Calculated properties

1. β-Si3N4(0001) with 6.0 NH2 and 6.0 NH per nm², reaction Ru(dmbd)(CO)3 → Ru(dmbd)(CO)2* + CO (neutral ligand's displacement; dmbd = 2,3-dimethylbutadiene), 1.50 nm² cell: r2SCAN+rVV10 (remark: not checked against measurements) adsorption energy before reaction (negative if bound) -0.59 eV, reaction energy after desorption of the gaseous product, relative to the separated reactants 0.44 eV, ΔE_rxn from the separated reactants to the adsorbed products, prior to desorption 0.26 eV, product desorption energy 0.18 eV
2. N on O's site in amorphous In-Ga oxide (In:Ga = 2:1), mean over sites, Fermi level at the conduction band minimum, against ½N2 and ½O2: DD-PBE0 (remark: a learned potential made the glass; not checked against measurements, and a related check on crystals missed; a single hole may be bound too weakly) defect formation energy E^f[X^q] for q = 0 4.69 eV
3. clean Si0.75Ge0.25(001)-2×1, band of the wag of SiH2 bonded to Si (mixed with the wag of H bonded to two Si; one mode per cell) at the reacting site after the step Si2H6(g) → Si2H5* + H* (at the two atoms of one dimer (bare Si and bare Si)), 2.4 nm² surface cell: r2SCAN+rVV10 (remark: the product may have lower forms) assigned motion's contribution to the vibrational band 48 %
4. Hf in place of one Al atom 2.2 Å below the Al/Ir-terminated IrAl(110) surface: BEEF-vdW on rescaled rev-vdW-DF2 geometries (remark: the same calculation in rev-vdW-DF2 missed its lab check on pure metals) ΔE_sub (Hf from Hf(s), Al to Al(s)) -0.02 eV, impurity segregation energy, E(this site) − E(same site type 4.4 Å deep) -0.34 eV
5. bare α-Al2O3(0001), ordered monolayer of the thiol C11H22S (R-SH → RS* + H*, R = undec-10-enyl, H* on a surface anion), 3.41 molecules per nm², 2 per cell: rev-vdW-DF2 (remark: not checked against measurements) ΔE_rxn per molecule (vs uncoated surface + gas, negative if favourable) -2.21 eV, energy change per unit area on reaction of the gas with the uncoated surface (negative if energy is released) -7.5 eV/nm²
6. SiHBr2/t-MoSi2(112) (Si-terminated): rev-vdW-DF2 (remark: this method missed its lab check) ΔEf (vs. HBr(g), SiH4(g), H2(g)) -2.67 eV
7. non-crystalline In–Ga–Zn oxide with [In]:[Ga]:[Zn] = 1:3:6, O atom (bonded to 1 In and 3 Zn; 2.79 Å from the defect) at an O vacancy holding one H (charge -1; as H on metal; the missing O was bonded to 2 Ga and 2 Zn; nearest metals Ga at 1.3 Å, Zn at 1.8 Å, Zn at 2.0 Å, Zn at 3.1 Å and Ga at 3.6 Å): HSE06 on r2SCAN geometries (remark: such values missed their lab check; a learned potential made the glass; metals trap two of the electrons, and in HSE06 such forms are almost never as stable as charge +1; includes a lasting rearrangement of the glass) ¹⁷O NMR quadrupolar coupling parameter C_Q 3.89 MHz
8. an isolated pair of neutral Te and La atoms, lowest electronic state found, relative to the separate atoms: scalar-relativistic CCSD(T) (remark: not checked against measurements; less sure, as one determinant describes the pair poorly) E_int at R = 1.8 Å 17.26 eV
9. S at the Σ11 (113)[1-10] STGB in fcc Ir, solute coverage 1.17 atoms/nm²: DFT-PBEsol (remark: the same calculation in r2SCAN missed its lab check) segregation energy at the most favorable segregation site, referenced to the lowest-energy bulk Ir site (negative means segregation is favorable) -0.88 eV
10. the reaction SiCl2F* → SiCl2* + F* on Si-terminated MnP-type RhSi(011) (axes b < a < c): optB88-vdW//rev-vdW-DF2 (remark: not checked against measurements) ΔE of reaction with adsorbates at infinite separation -0.48 eV
11. cluster of 4 Ru atoms on pristine, unpassivated wurtzite ZnO(10-10), putative global minimum, unreacted with the surface: r2SCAN+rVV10 (remark: this method missed its lab check; its magnetic state differs between methods) E/atom above the bulk metal 2.70 eV, average binding energy per atom of the supported cluster, free-atom reference (positive = bound) 3.97 eV
12. gas-phase dissociation AlMe(AsH3) → AlMe + AsH3: CCSD(T)//ωB97X-D3(BJ) (remark: not checked against measurements) BDE at 0 K 0.05 eV